Calculations on Nb₄Ta₁₉MnS₁₆ in Pm, monoclinic with DFT-LDA yield a shear modulus of 74 GPa and a Young modulus of 189 GPa. With r2SCAN meta-GGA, we obtain for Th₄NiN₄ in P4/nmm, tetragonal a shear modulus of 77 GPa and a Young modulus of 201 GPa. Calculations on Pt4Ga7 in P-43m with r2SCAN meta-GGA yield a shear modulus of 9 GPa and a Young modulus of 25 GPa. With DFT (PBEsol), we obtain for Co₆V₅Sc₂Sb₇ in I4̄m2, tetragonal a shear modulus of 57 GPa and a Young modulus of 150 GPa. Calculations on LiLuPtSn in F-43m with r2SCAN+rVV10 yield a shear modulus of 63 GPa and a Young modulus of 159 GPa. With r2SCAN meta-GGA, we obtain for Be₄LiP₃ in Cmcm, orthorhombic a shear modulus of 48 GPa and a Young modulus of 121 GPa. With r2SCAN meta-GGA, we obtain for tetragonal zircon BiVO4 in I41/amd a shear modulus of 38 GPa and a Young modulus of 103 GPa. With r2SCAN meta-GGA, we obtain for GaRh₄NiFe₆ in P4/mmm, tetragonal a shear modulus of 84 GPa and a Young modulus of 222 GPa.